* cubic Cu (copper) in Fm-3m, interstitial B paired with Mn substituting for Cu, supercell of 108 sites, pair distance 2.06 Å, 4 shared host neighbours, B with 5 neighbouring Cu: r2SCAN meta-GGA (remark: not checked against measurements; the lone B has another site of nearly the same energy) E_bind (> 0 attractive, < 0 repulsive) -0.009 eV
* one Si atom on free-standing graphene with a trivacancy: r2SCAN+rVV10 (remark: barely checked against measurements) atomic binding energy at the strongest binding site (free-atom reference, exothermic positive) 8.07 eV, ΔE_trap at the deepest site (relative to a pristine-sheet adatom, negative if trapped) -7.50 eV
* one N atom on free-standing graphene with a divacancy whose 4 rim atoms each carry one H: RPBE-D3(0) on r2SCAN+rVV10 geometries (remark: barely checked against measurements; a lower state that displaces an atom of the sheet isn't counted) atomic binding energy at the strongest binding site (free-atom reference, exothermic positive) 1.60 eV, ΔE relative to ½ N2, deepest site 3.43 eV, ΔE_trap at the deepest site (relative to a pristine-sheet adatom, negative if trapped) -0.94 eV
* one Hf atom on substrate-free monolayer 1H-MoTe2 with an isolated O_Te point defect in the top Te sublayer: r2SCAN+rVV10 (remark: this method missed its lab check; the atom pulls one of the sheet's from its place) E_sheet + E_free atom − E_sheet+atom at the most stable site 6.11 eV, relative energy of the deepest site (zero: Hf atom in its bulk) 0.58 eV, energy of the most strongly bound site measured from the adatom state on the pristine sheet -3.96 eV
* Ru in P63/mmc, Mo-O pair (Mo on Ru's site and interstitial O), 96-site supercell, 3.12 Å apart, sharing 2 host neighbours, O beside 4 Ru: r2SCAN meta-GGA (remark: not checked against measurements) E_bind (> 0 attractive, < 0 repulsive) -0.040 eV
* one Cs atom on free-standing monolayer 1H-WSe2 with a vacancy of one W and three of its Se neighbours (cut from the upper face): HSE06+rVV10 on r2SCAN+rVV10 geometries (remark: the same calculation in r2SCAN+rVV10 missed its lab check) E_sheet + E_free atom − E_sheet+atom at the most stable site 2.95 eV, energy of the most strongly bound site measured from the adatom state on the pristine sheet -1.54 eV
* single Ta atom on freestanding pristine monolayer SnS2 in the 1T phase: RPBE on r2SCAN+rVV10 geometries (remark: the same calculation in r2SCAN+rVV10 missed its lab check; a lower state that displaces an atom of the sheet isn't counted) E_sheet + E_free atom − E_sheet+atom at the most stable site 6.58 eV
* lone titanium (Ti) atom on free-standing pristine monolayer h-BN, lattice stretched 6% in both in-plane directions: r2SCAN+rVV10 (remark: this method missed its lab check) E_sheet + E_free atom − E_sheet+atom at the most stable site 1.17 eV, ETS (through-sheet penetration, free atom = 0) 1.86 eV, relative energy of the deepest site (zero: Ti atom in its bulk) 3.70 eV, energy at the through-sheet saddle point with respect to bulk titanium 6.74 eV
* one Ta adatom on free-standing monolayer 1H-MoS2 with a pore made by emptying the three S columns around one ring: rev-vdW-DF2 on r2SCAN+rVV10 geometries (remark: the same calculation in r2SCAN+rVV10 missed its lab check; at its deepest site the atom has taken the place of one Mo, which it pushed off) E_sheet + E_free atom − E_sheet+atom at the most stable site 8.27 eV, energy of the most strongly bound site measured from the adatom state on the pristine sheet -5.11 eV
* cubic Mo (molybdenum) in Im-3m, interstitial C paired with Ru substituting for Mo, supercell size: 108 sites: r2SCAN meta-GGA (remark: not checked against measurements) binding energy (most stable structure identified, positive for attraction and negative for repulsion) 0.482 eV
* one Cs atom on free-standing monolayer 1H-MoTe2 with two Te vacancies, one in each face and as close as they can be: RPBE on r2SCAN+rVV10 geometries (remark: the same calculation in r2SCAN+rVV10 missed its lab check) E_sheet + E_free atom − E_sheet+atom at the most stable site 1.83 eV, ETS (through-sheet penetration, free atom = 0) 0.73 eV, energy of the most strongly bound site measured from the adatom state on the pristine sheet -0.88 eV, energy at the top of the pass-through path measured from the adatom state on the pristine monolayer 1.68 eV
* cubic Rh (rhodium) in Fm-3m, interstitial O paired with Cl substituting for Rh, supercell size: 108 sites: RPBE on rescaled r2SCAN geometries (remark: not checked against measurements; the interaction reaches far, so further shells and periodic images may matter) binding energy (most stable structure identified, positive for attraction and negative for repulsion) 1.002 eV
* tetragonal CuAl2 (copper dialuminide) in I4/mcm, interstitial H paired with Mn substituting for Cu, θ phase, supercell of 96 sites, pair separation 4.38 Å, no common host neighbour, H coordinated by 2 Al: RPBE on rescaled r2SCAN geometries (remark: not checked against measurements; the functionals find different magnetic states) E_bind (> 0 attractive, < 0 repulsive) -0.021 eV
* one Se atom on free-standing graphene with a single C vacancy whose 3 rim atoms are replaced by N: rev-vdW-DF2 on r2SCAN+rVV10 geometries (remark: barely checked against measurements) atomic binding energy at the strongest binding site (free-atom reference, exothermic positive) 1.94 eV
* single V atom on freestanding pristine monolayer PtS2 in the 1T phase: HSE06+rVV10 on r2SCAN+rVV10 geometries (remark: the same calculation in r2SCAN+rVV10 missed its lab check; at its deepest site the atom has taken the place of one Pt, which it pushed off) E_sheet + E_free atom − E_sheet+atom at the most stable site 4.13 eV
* cubic Ir (iridium) in Fm-3m, interstitial C paired with Mn substituting for Ir, supercell size: 108 sites: RPBE on rescaled r2SCAN geometries (remark: not checked against measurements; the functionals find different magnetic states) binding energy (most stable structure identified, positive for attraction and negative for repulsion) 0.301 eV
* one Pb atom on free-standing monolayer 1H-MoS2 with Re in place of one Mo: RPBE on r2SCAN+rVV10 geometries (remark: the same calculation in r2SCAN+rVV10 missed its lab check) E_sheet + E_free atom − E_sheet+atom at the most stable site 0.62 eV, ETS (through-sheet penetration, free atom = 0) 6.20 eV, energy of the most strongly bound site measured from the adatom state on the pristine sheet -0.02 eV, energy at the top of the pass-through path measured from the adatom state on the pristine monolayer 6.79 eV
* Sc adatom on a free-standing 1T-HfSe2 monolayer with a nearest-neighbour Se divacancy across the layer, one vacancy in the top and one in the bottom face: HSE06+rVV10 on r2SCAN+rVV10 geometries (remark: the same calculation in r2SCAN+rVV10 missed its lab check; the empty opening is metastable) E_sheet + E_free atom − E_sheet+atom at the most stable site 3.93 eV, energy of the most strongly bound site measured from the adatom state on the pristine sheet -0.37 eV
* orthorhombic NiSi (nickel monosilicide) in Pnma, interstitial H paired with As substituting for Si, MnP-structured host, 96-site supercell, separation 5.14 Å, disjoint first-neighbour shells, local environment of H: 3 Ni, 2 Si: r2SCAN meta-GGA (remark: not checked against measurements) E_bind (> 0 attractive, < 0 repulsive) -0.012 eV
* single O atom on free-standing single-layer 1H-WSe2 with a monovacancy in the upper Se plane: HSE06-D3(BJ) on r2SCAN+rVV10 geometries (remark: barely checked against measurements; a lower site may be missing) atomic binding energy at the strongest binding site (free-atom reference, exothermic positive) 7.14 eV, ΔE relative to ½ O2, deepest site -4.46 eV, ΔE_trap at the deepest site (relative to a pristine-sheet adatom, negative if trapped) -4.98 eV
* single Br atom on free-standing monolayer 1H-MoS2 with two S vacancies, one per face, as close together as possible: r2SCAN+rVV10 (remark: barely checked against measurements) atomic binding energy at the strongest binding site (free-atom reference, exothermic positive) 3.14 eV, ΔE relative to ½ Br2, deepest site -1.99 eV, ΔE_trap at the deepest site (relative to a pristine-sheet adatom, negative if trapped) -2.43 eV
* one Cs atom on substrate-free monolayer 1H-TaS2 with an isolated O_S point defect in the top S sublayer: RPBE on rev-vdW-DF2 geometries (remark: the same calculation in r2SCAN+rVV10 missed its lab check) E_sheet + E_free atom − E_sheet+atom at the most stable site 3.38 eV, ETS (through-sheet penetration, free atom = 0) 5.28 eV, energy of the most strongly bound site measured from the adatom state on the pristine sheet -0.25 eV, energy at the top of the pass-through path measured from the adatom state on the pristine monolayer 8.40 eV
* one strontium atom on an unsupported 1T-phase PtS2 monolayer with one sulfur vacancy on the upper side: rev-vdW-DF2 on r2SCAN+rVV10 geometries (remark: the same calculation in r2SCAN+rVV10 missed its lab check) E_sheet + E_free atom − E_sheet+atom at the most stable site 3.89 eV, ETS (through-sheet penetration, free atom = 0) -1.03 eV, energy of the most strongly bound site measured from the adatom state on the pristine sheet -1.39 eV, energy at the top of the pass-through path measured from the adatom state on the pristine monolayer 1.47 eV
* Re adatom on free-standing 1H-WSe2 monolayer with a WSe_6 vacancy, one W removed with all six nearest Se: HSE06+rVV10 on r2SCAN+rVV10 geometries (remark: the same calculation in r2SCAN+rVV10 missed its lab check; the empty opening is metastable) E_sheet + E_free atom − E_sheet+atom at the most stable site 7.30 eV, energy of the most strongly bound site measured from the adatom state on the pristine sheet -6.75 eV